Calculated properties

| crystal | symmetry | functional | remark | ΔE_mix vs. F-43m InP and F-43m AlP [meV atom⁻¹] |
|---|---|---|---|---|
| Al3InP4 | P-43m | LDA | doubtful: it includes the strain energy of another functional's geometry | 8.046 |
| ordered Al0.25In0.75P | P-43m, no. 215 | RPBE | doubtful: it includes the strain energy of another functional's geometry | 12.13 |
| ordered Al0.5In0.5P | P-4m2, no. 115 | MS2 | doubtful: it includes the strain energy of another functional's geometry | 14.49 |